Computed values

With MACE-MPA-0 (machine-learned potential), we obtain for LiZrNiIn [P4/nmm, no. 129] an energy relative to the F-43m order of 166.8 meV/atom.